First-principles data

## Al-doped 4H-SiC (P6₃mc, 0.781% of Si sites substituted, 3.8×10²⁰ cm⁻³), ordered neutral h-site dopants, 4 C neighbors, undoped-host lattice (r2SCAN), site sym. 3m, w/o SOC
LAK on r2SCAN geometries results
remark: the same calculation in HSE06 missed its lab check; another form is close in energy, and other methods may prefer it
computed host band gap change from the same number of free holes alone (jellium countercharge, no dopant atoms): 0.010 eV
m*_h,opt of the undoped host at matched carrier density with jellium compensation: 1.17 m_e
unscreened free-carrier plasma energy of the dopant-free host under p-type jellium doping to the same carrier concentration: 0.666 eV

## tantalum-doped 2H-WS2 (P63/mmc) at a doping level of 7.7×10²⁰ atoms/cm³ (4.17% W-site substitution), layered bulk, periodic dopants (q = 0), undoped r2SCAN+rVV10 cell, w/o SOC
r2SCAN on r2SCAN+rVV10 geometries results
remark: the same calculation in HSE06 missed its lab check
computed host band gap change from the same number of free holes alone (jellium countercharge, no dopant atoms): 0.009 eV
m*_h,opt of the undoped host at matched carrier density with jellium compensation: 0.794 m_e
unscreened free-carrier plasma energy of the dopant-free host under p-type jellium doping to the same carrier concentration: 1.15 eV